DFT results

crystal & symmetry & case & theory & ionization potential (IP) [eV] \\
\hline
O3-potassium chromium disulfide & - & (11$\bar{2}$0) face, 7.2 Å thin film & DFT-r2SCAN & 3.76 \\
orthorhombic GeSiO$_4$ & Pmn2$_1$ & (100) face, 8.3 Å thin film & DFT (LDA) & 7.17 \\